- TaCrN₂ (space group P4/mmm, no. 123): HSE06 magnetic moment 0.69 μB/atom
- GeSi₃ (space group Pmn2₁, no. 31), +1.5% biaxial strain in the (010) plane: SevenNet-l3i5 (machine-learned potential) volume per atom 21.6 Å³/atom
- B₂NP (space group P3m1, no. 156): r2SCAN+rVV10 electron effective mass m* 0.41 mₑ
- Hf₄CrN₅ (space group I4/m, no. 87), -3% biaxial strain in the (001) plane: PBEsol volume per atom 10.4 Å³/atom